Computed values

crystal & system & method & remark & Cartesian IFC between the bonded atoms in the bond direction [eV/Å²] & relative contribution of the named vibration to the band [%] \\
\hline
amorphous InGaZnO4 with 6.9 OH per nm² & band of the Ga-O stretch of OH bonded to Ga (mixed with the Al-C stretch of CH3 bonded to Al; the higher in wavenumber of 2 such; 2 modes per cell) at the reacting site after the step O-H* + O-AlMe2* → (O)2AlMe* + CH4 (earlier: AlMe3 monomer binds at O-H and loses Me as CH4), 1.2 nm² cell & r²SCAN+rVV10 & one small patch, and a learned potential made the glass; noisy force constants; the product may have lower forms & 20.7 & 48 \\